First-principles data

Calculations on an added Y atom (bonded to 6 O at 2.06 to 2.87 Å; 0.9 Å into the monoclinic HfO2 from the interface) at Y on Hf's site (charge -1; 0.9 Å into the monoclinic HfO2 from the interface) in a stack of monoclinic HfO2(001) slab supported on non-crystalline SiO2 with HSE06 hybrid DFT (remark: one small model of the interface) yield an intrinsic-atomic-orbital (IAO) charge of Y (ground state) of 1.32 e.